Relaxed structures from a DFT study of these cases:
- an O vacancy with added Cl near the interface of SiO2 on the polar faces of GaN
- an O vacancy near the interface of SiO2 on the polar faces of GaN

They can include metastable forms and reference structures, such as a clean host or a free molecule. Learned potentials proposed many of the starting structures, and made any amorphous part.

A periodic cell (ClGa79H6N75O72Si33, charge -1), relaxed in r2SCAN:
266
Lattice="11.4786 0 0 -0.4415 11.4701 0 0.483 -0.349 25.1699" pbc="T T T"
N 2.315 8.873 0.413
N 8.473 7.227 0.502
N 4.614 11.142 0.583
N 9.4 4.205 0.678
N 6.27 4.906 0.721
N 3.243 5.758 0.695
N 0.133 6.501 0.702
N 5.429 8.042 0.667
N 1.906 0.486 0.831
N 1.031 3.493 0.828
N 10.727 9.589 0.808
N 7.741 10.385 0.827
N 10.335 1.212 0.885
N 7.22 1.95 0.874
N 4.136 2.748 0.944
Ga 10.273 7.761 1.248
Ga 4.09 9.376 1.204
Ga 3.739 0.909 1.338
Ga 8.036 5.454 1.261
Ga 1.898 7.085 1.25
Ga 7.217 8.578 1.319
Ga 1.046 10.114 1.311
Ga 6.778 0.142 1.379
Ga 8.999 2.455 1.427
Ga 2.786 4.019 1.421
Ga 11.141 4.759 1.354
Ga 5.02 6.228 1.354
Ga 0.583 1.73 1.489
Ga 5.906 3.212 1.51
Ga 9.475 10.915 1.486
N 8.091 5.515 3.241
N 1.927 7.071 3.222
N 10.278 7.801 3.228
N 4.121 9.342 3.195
N 6.785 0.146 3.332
N 3.709 0.913 3.308
N 2.798 4.001 3.347
N 11.174 4.744 3.303
N 5.022 6.279 3.289
N 7.222 8.562 3.264
N 1.048 10.094 3.263
N 0.611 1.702 3.399
N 8.985 2.459 3.37
N 5.907 3.213 3.417
N 9.448 10.871 3.402
Ga 3.249 5.796 3.928
Ga 0.15 6.545 3.889
Ga 8.537 7.28 3.929
Ga 5.445 8.073 3.908
Ga 2.379 8.839 3.914
Ga 10.769 9.566 3.945
Ga 4.575 11.104 3.948
Ga 1.941 0.403 3.954
Ga 10.32 1.194 4.025
Ga 7.23 1.926 4.01
Ga 4.121 2.702 3.985
Ga 1.031 3.496 3.989
Ga 9.405 4.257 3.965
Ga 6.35 5.019 3.974
Ga 7.67 10.34 3.971
N 0.168 6.543 5.847
N 1.932 0.406 5.893
N 7.232 1.936 5.941
N 4.133 2.713 5.92
N 1.04 3.482 5.91
N 9.409 4.253 5.909
N 6.352 5.02 5.914
N 3.275 5.791 5.863
N 8.545 7.288 5.885
N 5.472 8.07 5.87
N 2.394 8.848 5.864
N 10.783 9.58 5.89
N 7.683 10.342 5.92
N 4.589 11.11 5.901
N 10.33 1.183 5.958
Ga 3.689 0.916 6.538
Ga 2.804 4.015 6.525
Ga 11.189 4.754 6.521
Ga 1.946 7.058 6.486
Ga 10.312 7.806 6.524
Ga 6.799 0.15 6.562
Ga 0.634 1.692 6.58
Ga 8.999 2.459 6.576
Ga 5.91 3.232 6.555
Ga 8.101 5.52 6.601
Ga 5.032 6.292 6.557
Ga 7.233 8.563 6.562
Ga 4.157 9.329 6.554
Ga 1.062 10.105 6.559
Ga 9.461 10.852 6.567
N 2.803 4.035 8.44
N 11.186 4.742 8.445
N 1.974 7.06 8.406
N 6.817 0.158 8.507
N 3.689 0.925 8.467
N 0.661 1.695 8.516
N 9.006 2.447 8.507
N 5.92 3.238 8.497
N 5.056 6.292 8.511
N 10.307 7.803 8.467
N 7.25 8.566 8.522
N 4.186 9.327 8.516
N 1.075 10.11 8.513
N 9.487 10.842 8.515
N 8.092 5.515 8.566
Ga 4.109 2.742 9.039
Ga 0.209 6.532 9
Ga 3.275 5.791 9.143
Ga 2.39 8.813 9.112
Ga 4.585 11.157 9.092
Ga 10.375 1.191 9.153
Ga 7.235 1.956 9.152
Ga 1.056 3.501 9.164
Ga 9.444 4.226 9.153
Ga 6.316 4.997 9.242
Ga 8.564 7.297 9.201
Ga 5.513 8.041 9.203
Ga 10.812 9.55 9.161
Ga 7.712 10.354 9.154
Ga 1.952 0.427 9.259
N 4.062 2.775 10.916
N 0.266 6.563 10.868
N 3.314 5.819 11.049
N 4.592 11.178 11.043
N 10.373 1.171 11.055
N 7.203 1.96 11.107
N 1.038 3.581 11.076
N 9.432 4.197 11.098
N 2.449 8.799 11.053
N 7.754 10.357 11.103
N 2.009 0.4 11.233
N 8.559 7.282 11.192
N 5.542 8.068 11.233
N 10.854 9.491 11.16
N 6.27 4.971 11.26
Ga 4.191 9.379 11.449
Ga 11.204 4.854 11.612
Ga 10.404 7.63 11.645
Ga 9.56 10.868 11.566
Ga 6.825 0.161 11.695
Ga 3.765 1.057 11.698
Ga 9.034 2.383 11.701
Ga 5.773 3.12 11.711
Ga 2.793 4.051 11.734
Ga 8.081 5.443 11.763
Ga 1.962 7.015 11.753
Ga 1.172 10.069 11.816
Ga 7.31 8.629 11.913
Ga 4.954 6.289 11.961
Ga 0.652 1.843 12.209
O 10.688 6.019 13.095
O 4.907 2.03 13.188
H 2.932 4.063 13.255
H 1.785 6.868 13.26
O 5.998 11.132 13.377
O 8.841 1.834 13.454
O 8.209 5.294 13.56
O 1.412 9.59 13.566
O 7.437 8.966 13.729
O 4.744 6.413 13.799
Cl 10.308 10.864 13.819
Si 9.627 5.572 14.251
Si 6.824 10.281 14.456
Si 9.429 0.905 14.583
Si 4.911 2.376 14.79
O 6.02 3.58 14.919
Si 2.237 9.43 14.918
O 10.094 4.248 15.043
O 3.081 8.055 15.031
O 3.291 10.673 14.997
O 8.387 -0.179 15.138
Si 3.862 6.639 15.134
O 3.457 2.862 15.311
O 2.754 5.433 15.324
O 9.584 6.82 15.296
O 5.356 1.118 15.707
O 10.342 1.674 15.655
O 5.766 10.022 15.666
O 0.917 3.419 15.785
Si 2.443 3.961 15.93
Si 10.817 3.2 16.022
O 7.326 5.781 16.043
Si 4.531 11.029 15.974
Si 6.734 4.258 16.203
O 1.288 9.525 16.219
Si 8.461 6.896 16.444
O 4.723 6.707 16.557
O 8.07 8.463 16.679
O 7.863 3.238 16.75
O 10.324 9.904 16.926
O 5.598 4.388 17.357
O 2.647 4.054 17.515
Si 0.349 9.597 17.498
Si 8.85 9.604 17.539
O 4.097 10.814 17.515
O 10.295 3.375 17.572
O 7.906 10.896 17.765
Si 5.215 5.883 17.881
O 9.055 6.427 17.879
Si 8.759 3.173 18.111
O 0.405 8.184 18.311
O 0.835 10.8 18.497
O 6.542 6.41 18.71
O 8.515 1.774 18.876
Si 2.682 4.834 18.908
Si 4.759 -0.152 19.031
O 4.016 5.763 18.958
Si 7.886 0.295 19.062
O 8.269 4.335 19.142
O 1.391 5.796 19.103
Si 8.074 5.949 19.084
O 9.212 9.13 19.051
O 6.295 0.313 19.205
O 3.87 1.186 19.258
Si 0.928 7.28 19.553
Si 1.097 -0.174 20.042
O 2.742 3.648 19.989
O 3.913 10.075 20.013
O 2.228 7.999 20.192
O 1.566 1.349 20.336
Si 3.024 2.095 20.307
Si 9.327 10.075 20.373
O 8.031 11.039 20.4
O 10.578 11.097 20.409
O 8.556 6.608 20.473
O 11.197 7.092 20.637
Si 2.778 9.341 20.916
O 1.53 10.365 21.028
Si 9.744 7.345 21.296
O 9.473 8.934 21.492
O 3.921 2.191 21.649
O 5.346 0.05 22.313
O 3.21 8.909 22.425
Si 4.829 1.492 22.776
O 9.662 6.749 22.823
O 5.727 8.979 23.378
O 6.055 2.257 23.52
O 4.934 4.489 23.48
O 11.079 4.599 23.512
O 2.342 5.071 23.537
O 1.106 7.669 23.506
O 9.801 2.239 23.591
O 8.378 4.414 23.605
O 6.985 6.579 23.639
O 1.138 1.201 23.706
O 7.804 -0.235 23.773
O 4.292 6.928 23.781
Si 2.288 8.711 23.767
O 8.325 8.651 23.823
O 1.668 10.222 23.848
Ga 5.613 10.721 23.761
O 9.926 10.666 23.796
O 3.712 1.059 23.937
Ga 6.617 4.018 23.946
Ga 0.77 5.911 23.917
Si 8.537 7.066 23.941
Si 9.809 3.778 24.025
Ga 10.874 0.905 24.09
Si 3.793 5.401 24.072
Si 5.749 7.582 24.069
Si 2.328 0.297 24.247
Si 8.462 10.187 24.229
H 7.68 1.565 25.019
H 1.521 3.091 24.974
H 11.155 9.357 24.961
H 4.697 2.421 25.1

A periodic cell (ClGa79H6N75O72Si33, net moment 1 μB), relaxed in r2SCAN:
266
Lattice="11.4786 0 0 -0.4415 11.4701 0 0.483 -0.349 25.1699" pbc="T T T"
N 2.314 8.869 0.418
N 8.471 7.222 0.503
N 4.612 11.138 0.587
N 9.398 4.201 0.684
N 6.267 4.902 0.727
N 3.24 5.754 0.699
N 0.131 6.497 0.706
N 5.426 8.038 0.669
N 1.904 0.481 0.836
N 1.029 3.489 0.833
N 10.724 9.584 0.812
N 7.739 10.38 0.833
N 10.332 1.208 0.891
N 7.218 1.946 0.881
N 4.133 2.744 0.95
Ga 1.897 7.082 1.248
Ga 10.27 7.756 1.244
Ga 4.088 9.372 1.2
Ga 3.737 0.905 1.334
Ga 8.033 5.45 1.258
Ga 7.215 8.573 1.315
Ga 1.044 10.109 1.308
Ga 6.776 0.137 1.376
Ga 8.997 2.451 1.426
Ga 2.783 4.016 1.42
Ga 11.139 4.756 1.352
Ga 5.018 6.225 1.353
Ga 0.581 1.725 1.488
Ga 5.903 3.207 1.511
Ga 9.473 10.91 1.485
N 8.088 5.511 3.245
N 1.924 7.066 3.227
N 10.275 7.796 3.231
N 4.118 9.338 3.199
N 6.782 0.142 3.336
N 3.705 0.909 3.312
N 11.17 4.739 3.308
N 5.017 6.274 3.293
N 7.218 8.557 3.266
N 1.045 10.089 3.267
N 0.607 1.697 3.405
N 8.981 2.455 3.376
N 5.902 3.209 3.423
N 2.794 3.996 3.352
N 9.444 10.866 3.406
Ga 1.938 0.398 3.948
Ga 3.245 5.792 3.925
Ga 0.147 6.541 3.884
Ga 8.533 7.276 3.924
Ga 5.441 8.069 3.903
Ga 2.376 8.834 3.909
Ga 10.766 9.56 3.939
Ga 4.572 11.099 3.942
Ga 10.316 1.189 4.019
Ga 7.225 1.92 4.006
Ga 4.116 2.698 3.981
Ga 1.028 3.492 3.985
Ga 9.401 4.253 3.96
Ga 6.345 5.015 3.969
Ga 7.666 10.334 3.965
N 1.929 0.401 5.898
N 7.226 1.932 5.944
N 4.126 2.709 5.927
N 1.036 3.477 5.915
N 9.405 4.248 5.913
N 6.346 5.016 5.917
N 3.27 5.784 5.867
N 0.163 6.538 5.852
N 8.54 7.284 5.887
N 5.467 8.064 5.873
N 2.389 8.843 5.869
N 10.779 9.575 5.894
N 7.678 10.337 5.923
N 4.585 11.105 5.904
N 10.325 1.177 5.963
Ga 3.688 0.911 6.529
Ga 5.904 3.229 6.547
Ga 2.799 4.012 6.521
Ga 11.184 4.75 6.512
Ga 1.943 7.052 6.479
Ga 10.306 7.801 6.516
Ga 4.154 9.323 6.546
Ga 1.058 10.098 6.55
Ga 6.794 0.145 6.553
Ga 0.629 1.687 6.564
Ga 8.991 2.455 6.565
Ga 8.094 5.517 6.591
Ga 5.026 6.288 6.552
Ga 7.227 8.556 6.554
Ga 9.455 10.844 6.556
N 2.791 4.03 8.45
N 11.18 4.737 8.447
N 1.971 7.054 8.406
N 6.81 0.151 8.508
N 3.687 0.92 8.471
N 0.653 1.687 8.519
N 8.996 2.441 8.508
N 5.91 3.234 8.496
N 5.047 6.285 8.515
N 10.302 7.799 8.467
N 7.245 8.559 8.521
N 4.182 9.321 8.517
N 1.071 10.105 8.518
N 9.481 10.836 8.518
N 8.085 5.51 8.563
Ga 4.104 2.74 9.036
Ga 0.205 6.532 8.989
Ga 10.357 1.181 9.114
Ga 7.221 1.95 9.14
Ga 1.044 3.499 9.134
Ga 9.433 4.224 9.139
Ga 3.269 5.788 9.144
Ga 2.389 8.804 9.104
Ga 7.703 10.345 9.143
Ga 4.582 11.146 9.084
Ga 1.956 0.415 9.218
Ga 6.31 4.993 9.235
Ga 8.558 7.292 9.194
Ga 5.509 8.035 9.196
Ga 10.806 9.541 9.157
N 4.053 2.774 10.919
N 0.267 6.55 10.859
N 10.376 1.163 11.045
N 2.442 8.799 11.048
N 4.576 11.17 11.045
N 7.195 1.951 11.102
N 1.009 3.546 11.085
N 9.424 4.193 11.09
N 3.298 5.802 11.06
N 7.752 10.359 11.097
N 1.997 0.413 11.238
N 8.555 7.279 11.186
N 5.537 8.062 11.232
N 10.85 9.481 11.167
N 6.264 4.966 11.256
Ga 4.187 9.367 11.452
Ga 11.18 4.863 11.599
Ga 10.399 7.613 11.649
Ga 9.548 10.843 11.573
Ga 6.816 0.153 11.689
Ga 3.789 1.058 11.703
Ga 9.006 2.394 11.689
Ga 5.771 3.123 11.714
Ga 2.79 4.042 11.743
Ga 8.071 5.445 11.761
Ga 1.955 7.012 11.758
Ga 1.165 10.045 11.82
Ga 0.629 1.763 11.865
Ga 7.307 8.622 11.91
Ga 4.952 6.284 11.962
O 10.676 6.034 13.079
O 4.901 2.032 13.188
H 2.821 3.993 13.268
H 1.763 6.89 13.264
O 8.887 1.878 13.448
O 6.012 11.145 13.377
O 8.21 5.289 13.554
O 1.43 9.624 13.569
O 7.459 8.98 13.717
O 4.747 6.401 13.792
Cl 10.39 10.978 13.796
Si 9.622 5.586 14.249
Si 6.841 10.289 14.452
Si 9.439 0.942 14.589
Si 4.924 2.382 14.797
O 6.034 3.583 14.906
Si 2.256 9.441 14.925
O 10.12 4.262 15.02
O 3.093 8.059 15.001
O 3.316 10.679 14.996
O 8.421 -0.173 15.109
Si 3.87 6.643 15.131
O 3.468 2.868 15.312
O 2.762 5.436 15.314
O 9.584 6.833 15.287
O 5.377 1.123 15.705
O 10.352 1.703 15.659
O 5.792 10.035 15.665
O 0.929 3.418 15.751
Si 2.452 3.969 15.933
Si 10.83 3.23 16.03
O 7.332 5.795 16.027
Si 4.551 11.035 15.983
Si 6.744 4.272 16.194
O 1.308 9.53 16.221
Si 8.464 6.911 16.442
O 4.729 6.72 16.547
O 7.879 3.258 16.739
O 8.081 8.479 16.673
O 10.341 9.905 16.911
O 5.6 4.4 17.338
O 2.628 4.063 17.516
Si 0.361 9.599 17.5
Si 8.869 9.615 17.537
O 4.112 10.82 17.517
O 10.306 3.412 17.57
O 7.929 10.912 17.751
Si 5.22 5.894 17.875
O 9.059 6.434 17.873
Si 8.767 3.192 18.109
O 0.416 8.182 18.303
O 0.841 10.802 18.498
O 6.547 6.42 18.697
O 8.534 1.787 18.859
Si 2.684 4.842 18.913
O 4.018 5.772 18.944
Si 4.777 -0.148 19.039
O 9.232 9.144 19.047
Si 7.904 0.307 19.052
O 8.268 4.347 19.137
O 1.395 5.801 19.117
Si 8.078 5.962 19.081
O 6.313 0.323 19.192
O 3.885 1.187 19.267
Si 0.933 7.289 19.558
Si 1.11 -0.165 20.043
O 2.765 3.653 19.987
O 3.936 10.074 20.014
O 2.232 8.013 20.191
O 1.572 1.363 20.325
Si 3.034 2.099 20.31
Si 9.34 10.085 20.375
O 8.047 11.053 20.39
O 10.594 11.099 20.42
O 8.559 6.621 20.467
O 11.199 7.109 20.637
Si 2.793 9.349 20.917
O 1.555 10.387 21.029
Si 9.746 7.354 21.297
O 9.467 8.942 21.494
O 3.918 2.193 21.66
O 5.349 0.052 22.311
O 3.214 8.913 22.428
Si 4.828 1.49 22.782
O 9.662 6.749 22.82
O 5.726 8.976 23.382
O 6.052 2.254 23.534
O 4.935 4.488 23.483
O 11.078 4.595 23.519
O 2.341 5.061 23.543
O 1.109 7.662 23.507
O 9.794 2.235 23.601
O 8.378 4.418 23.614
O 6.982 6.574 23.64
O 1.136 1.2 23.714
O 7.803 -0.238 23.781
O 4.287 6.927 23.785
O 8.322 8.645 23.829
Si 2.288 8.707 23.765
Ga 5.613 10.719 23.756
O 9.926 10.661 23.805
O 3.714 1.047 23.944
Ga 6.617 4.015 23.946
Ga 0.77 5.906 23.916
Si 8.535 7.059 23.939
O 1.661 10.215 23.856
Si 9.807 3.775 24.029
Ga 10.872 0.902 24.09
Si 3.791 5.398 24.072
Si 5.746 7.577 24.069
Si 2.326 0.291 24.249
Si 8.46 10.182 24.232
H 7.677 1.563 25.024
H 1.519 3.087 24.98
H 11.152 9.354 24.966
H 4.697 2.419 25.105

A periodic cell (ClGa79H6N75O72Si33, charge -1), relaxed in r2SCAN:
266
Lattice="11.4786 0 0 -0.4415 11.4701 0 0.483 -0.349 25.1699" pbc="T T T"
N 2.291 8.866 0.415
N 8.454 7.219 0.491
N 4.591 11.13 0.578
N 9.38 4.195 0.673
N 6.249 4.895 0.719
N 3.222 5.747 0.685
N 0.114 6.488 0.693
N 5.408 8.031 0.657
N 1.879 0.473 0.836
N 1.009 3.48 0.827
N 10.704 9.576 0.804
N 7.718 10.372 0.817
N 10.313 1.202 0.884
N 7.198 1.939 0.871
N 4.112 2.738 0.945
Ga 1.877 7.073 1.244
Ga 10.253 7.748 1.237
Ga 4.068 9.364 1.197
Ga 3.714 0.898 1.332
Ga 11.121 4.748 1.347
Ga 8.015 5.444 1.25
Ga 4.997 6.217 1.345
Ga 7.195 8.565 1.307
Ga 1.02 10.103 1.312
Ga 6.755 0.129 1.368
Ga 8.976 2.444 1.421
Ga 2.763 4.009 1.415
Ga 0.56 1.718 1.492
Ga 5.882 3.198 1.505
Ga 9.452 10.902 1.477
N 8.068 5.496 3.231
N 1.903 7.053 3.216
N 10.258 7.783 3.219
N 4.094 9.326 3.187
N 6.759 0.13 3.321
N 3.681 0.898 3.305
N 2.772 3.982 3.343
N 11.151 4.727 3.3
N 4.992 6.259 3.279
N 7.196 8.543 3.251
N 1.024 10.078 3.262
N 0.586 1.684 3.403
N 8.96 2.442 3.366
N 5.877 3.194 3.412
N 9.424 10.852 3.393
Ga 3.221 5.776 3.924
Ga 0.128 6.528 3.885
Ga 8.515 7.263 3.912
Ga 5.417 8.054 3.894
Ga 2.352 8.821 3.909
Ga 10.746 9.547 3.937
Ga 4.548 11.088 3.937
Ga 1.917 0.384 3.956
Ga 10.294 1.174 4.017
Ga 7.202 1.908 3.999
Ga 4.092 2.684 3.986
Ga 1.008 3.478 3.987
Ga 9.382 4.24 3.956
Ga 6.322 5 3.959
Ga 7.643 10.322 3.954
N 0.145 6.521 5.846
N 1.906 0.382 5.9
N 7.201 1.917 5.93
N 4.099 2.691 5.928
N 1.014 3.455 5.911
N 9.388 4.23 5.903
N 6.321 4.993 5.896
N 3.239 5.76 5.859
N 8.524 7.265 5.864
N 5.436 8.043 5.851
N 2.361 8.828 5.858
N 10.761 9.556 5.883
N 7.652 10.32 5.899
N 4.558 11.094 5.887
N 10.302 1.156 5.953
Ga 6.768 0.127 6.545
Ga 3.664 0.891 6.548
Ga 2.772 3.991 6.54
Ga 11.169 4.732 6.512
Ga 4.997 6.261 6.54
Ga 1.926 7.04 6.488
Ga 10.287 7.785 6.515
Ga 7.201 8.534 6.53
Ga 4.127 9.311 6.54
Ga 9.43 10.818 6.545
Ga 0.604 1.665 6.571
Ga 8.967 2.434 6.558
Ga 5.879 3.21 6.551
Ga 8.067 5.5 6.572
Ga 1.036 10.08 6.568
N 11.172 4.716 8.442
N 1.96 7.045 8.408
N 6.788 0.133 8.483
N 3.659 0.895 8.486
N 0.618 1.659 8.52
N 8.973 2.418 8.492
N 5.882 3.208 8.495
N 2.753 3.998 8.469
N 8.053 5.488 8.527
N 5.009 6.24 8.482
N 10.289 7.781 8.46
N 7.217 8.523 8.471
N 4.154 9.311 8.48
N 1.046 10.088 8.534
N 9.453 10.795 8.49
Ga 0.196 6.518 8.985
Ga 10.318 1.13 9.098
Ga 7.198 1.923 9.139
Ga 4.079 2.714 9.056
Ga 9.41 4.215 9.103
Ga 2.389 8.799 9.143
Ga 7.666 10.305 9.11
Ga 4.571 11.112 9.114
Ga 1.924 0.399 9.243
Ga 1.008 3.457 9.166
Ga 6.282 4.974 9.232
Ga 3.243 5.764 9.157
Ga 8.533 7.266 9.164
Ga 5.462 8.007 9.156
Ga 10.781 9.525 9.18
N 4.028 2.753 10.942
N 0.267 6.527 10.852
N 10.311 1.086 11.007
N 9.41 4.202 11.027
N 7.692 10.288 11.035
N 4.588 11.162 11.039
N 7.19 1.939 11.098
N 0.955 3.467 11.132
N 3.262 5.763 11.076
N 8.554 7.235 11.14
N 5.497 7.983 11.08
N 2.435 8.805 11.062
N 10.818 9.471 11.207
N 1.952 0.42 11.275
N 6.246 4.938 11.251
Ga 8.99 2.409 11.626
Ga 11.155 4.847 11.578
Ga 10.386 7.589 11.636
Ga 9.445 10.78 11.606
Ga 6.818 0.134 11.707
Ga 3.788 1.012 11.683
Ga 5.758 3.099 11.727
Ga 8.057 5.42 11.745
Ga 4.198 9.329 11.655
Ga 2.753 4.009 11.764
Ga 1.949 7.023 11.763
Ga 7.231 8.524 11.79
Ga 0.537 1.685 11.902
Ga 4.94 6.295 11.937
Ga 1.155 10.025 11.859
O 10.675 6.03 13.059
O 4.931 2.035 13.215
H 2.727 3.952 13.293
H 1.751 6.941 13.276
O 9.282 2.248 13.419
O 4.604 9.529 13.383
O 6.969 -0.107 13.478
O 8.228 5.271 13.538
O 7.145 8.775 13.604
O 1.432 9.764 13.63
O 4.766 6.483 13.772
Si 10.631 1.542 13.908
Si 6.048 9.909 14.023
Cl 9.719 10.866 13.958
Si 9.617 5.635 14.242
Si 4.968 2.419 14.814
O 6.082 3.618 14.908
Si 2.262 9.521 14.979
O 10.143 4.41 15.144
Si 3.958 6.778 15.142
O 3.085 8.133 15.112
O 9.554 6.954 15.196
O 3.514 2.946 15.31
O 3.178 10.835 15.275
O 2.91 5.546 15.377
O 10.848 1.861 15.475
O 5.743 10.113 15.614
O 5.387 1.195 15.777
O 1.029 3.764 15.823
Si 2.594 4.097 15.978
O 7.388 5.828 16.008
Si 10.973 3.384 16.059
Si 4.553 11.114 16.074
Si 6.798 4.308 16.186
O 1.218 9.47 16.218
Si 8.487 6.979 16.402
O 4.856 6.845 16.549
O 8.067 8.527 16.675
O 7.925 3.297 16.752
O 10.317 9.974 16.993
O 5.656 4.477 17.329
Si 0.349 9.632 17.523
O 10.379 3.371 17.575
O 2.805 4.095 17.564
Si 8.829 9.658 17.555
O 4.281 10.858 17.636
O 7.896 10.971 17.749
O 9.135 6.487 17.814
Si 5.308 5.981 17.86
Si 8.83 3.218 18.098
O 0.389 8.245 18.388
O 0.909 10.844 18.479
O 6.644 6.479 18.686
O 8.598 1.832 18.884
Si 2.797 4.914 18.936
O 4.117 5.864 18.954
Si 8.176 6.012 19.041
Si 4.861 -0.084 19.142
Si 7.951 0.366 19.088
O 8.371 4.4 19.117
O 1.493 5.868 19.106
O 9.157 9.159 19.065
O 6.374 0.437 19.339
O 3.928 1.231 19.327
Si 0.985 7.331 19.586
Si 1.159 -0.11 20.015
O 2.838 3.732 20.029
O 4.013 10.12 20.093
O 2.272 8.084 20.213
O 1.58 1.436 20.289
Si 3.051 2.162 20.33
O 8.649 6.653 20.439
Si 9.38 10.1 20.373
O 8.115 11.103 20.414
O 10.647 11.101 20.373
O 11.281 7.087 20.691
Si 2.832 9.413 20.949
O 1.618 10.483 21.031
Si 9.814 7.367 21.305
O 9.563 8.961 21.492
O 3.887 2.221 21.713
O 5.339 0.067 22.316
O 3.211 8.957 22.468
Si 4.808 1.493 22.805
O 9.673 6.754 22.824
O 5.728 8.972 23.368
O 4.927 4.494 23.466
O 11.066 4.583 23.508
O 2.329 5.058 23.526
O 1.102 7.654 23.497
O 9.776 2.231 23.588
O 6.029 2.253 23.563
O 8.364 4.414 23.601
O 6.976 6.576 23.628
O 1.121 1.206 23.71
O 7.784 -0.239 23.772
O 4.275 6.926 23.772
O 8.32 8.648 23.799
Si 2.262 8.713 23.778
Ga 5.594 10.712 23.754
O 9.909 10.666 23.795
Ga 6.603 4.018 23.947
Ga 0.757 5.898 23.905
Si 8.529 7.064 23.926
O 1.601 10.209 23.863
O 3.697 1.02 23.956
Si 9.791 3.77 24.02
Ga 10.857 0.904 24.087
Si 3.779 5.396 24.059
Si 5.735 7.574 24.057
Si 8.444 10.182 24.22
Si 2.297 0.283 24.252
H 7.654 1.557 25.015
H 1.498 3.072 24.974
H 11.137 9.348 24.958
H 4.683 2.413 25.101
